DFT results

BaSrTiS4 (space group P21/m, #11) / r2SCAN+rVV10 (remark: has imaginary modes; without LO-TO splitting) / highest phonon wavenumber at q = 0 (without LO–TO splitting) 477 1/cm
Na3Y3(BO3)4 (space group P63mc, #186) / r2SCAN meta-GGA (remark: without LO-TO splitting) / highest phonon wavenumber at q = 0 (without LO–TO splitting) 1400 1/cm
FeZrF6 (space group P-1, #2) / r2SCAN+U (remark: without LO-TO splitting) / highest phonon wavenumber at q = 0 (without LO–TO splitting) 634 1/cm
Cs2PaF7 (space group C2/c, #15) / r2SCAN meta-GGA (remark: without LO-TO splitting) / highest phonon wavenumber at q = 0 (without LO–TO splitting) 539 1/cm
Bi2FeTiO6 (space group P1, #1) / r2SCAN+U (remark: without LO-TO splitting) / highest phonon wavenumber at q = 0 (without LO–TO splitting) 682 1/cm
MgZnF4 (space group Pnc2) / r2SCAN meta-GGA (remark: without LO-TO splitting) / highest phonon wavenumber at q = 0 (without LO–TO splitting) 519 1/cm
CaPdTeO6 (space group P-31c, #163) / r2SCAN meta-GGA (remark: without LO-TO splitting) / highest phonon wavenumber at q = 0 (without LO–TO splitting) 689 1/cm
NaSm3SiS7 (space group P63, #173) / r2SCAN meta-GGA (remark: without LO-TO splitting) / highest phonon wavenumber at q = 0 (without LO–TO splitting) 555 1/cm
laffittite (AgHgAsS3) / r2SCAN meta-GGA (remark: without LO-TO splitting) / highest phonon wavenumber at q = 0 (without LO–TO splitting) 368 1/cm
HfMoO4 (space group I41/amd, #141) / r2SCAN+U (remark: has imaginary modes; without LO-TO splitting) / highest phonon wavenumber at q = 0 (without LO–TO splitting) 699 1/cm
ZnCr2Te4 (space group Fd-3m, #227) / r2SCAN+rVV10 (remark: without LO-TO splitting) / highest phonon wavenumber at q = 0 (without LO–TO splitting) 263 1/cm
Ba4AgCuO6 (space group Cmcm) / r2SCAN meta-GGA (remark: without LO-TO splitting) / highest phonon wavenumber at q = 0 (without LO–TO splitting) 598 1/cm
ZrSe (space group Pnma, #62) / r2SCAN meta-GGA (remark: without LO-TO splitting) / highest phonon wavenumber at q = 0 (without LO–TO splitting) 229 1/cm
Rb2Ti4O9 (space group C2/m, #12) / r2SCAN meta-GGA (remark: without LO-TO splitting) / highest phonon wavenumber at q = 0 (without LO–TO splitting) 914 1/cm
CoCrWO6 (space group P42nm, #102) / r2SCAN+U (remark: without LO-TO splitting) / highest phonon wavenumber at q = 0 (without LO–TO splitting) 861 1/cm
kosnarite (KZr2(PO4)3) / r2SCAN meta-GGA (remark: without LO-TO splitting) / highest phonon wavenumber at q = 0 (without LO–TO splitting) 1218 1/cm
Mn3PtS8 (space group R-3m, #166) / r2SCAN+rVV10 (remark: without LO-TO splitting) / highest phonon wavenumber at q = 0 (without LO–TO splitting) 379 1/cm
SrPdP2O7 (space group Imma, #74) / r2SCAN meta-GGA (remark: has imaginary modes; without LO-TO splitting) / highest phonon wavenumber at q = 0 (without LO–TO splitting) 1237 1/cm
KMo5O13 (space group P21) / r2SCAN+U (remark: without LO-TO splitting) / highest phonon wavenumber at q = 0 (without LO–TO splitting) 860 1/cm
SnP2O6F2 (space group P-3, #147) / r2SCAN+rVV10 (remark: without LO-TO splitting) / highest phonon wavenumber at q = 0 (without LO–TO splitting) 1121 1/cm
orthorhombic Bi2S3 / r2SCAN+rVV10 (remark: without LO-TO splitting) / highest phonon wavenumber at q = 0 (without LO–TO splitting) 305 1/cm
Ba2GeF8 (space group C2/m, #12) / r2SCAN meta-GGA (remark: has imaginary modes; without LO-TO splitting) / highest phonon wavenumber at q = 0 (without LO–TO splitting) 645 1/cm
Ac4PdO7 (space group C2/m, #12) / r2SCAN meta-GGA (remark: has imaginary modes; without LO-TO splitting) / highest phonon wavenumber at q = 0 (without LO–TO splitting) 521 1/cm
sillenite Bi12GeO20 / r2SCAN meta-GGA (remark: without LO-TO splitting) / highest phonon wavenumber at q = 0 (without LO–TO splitting) 709 1/cm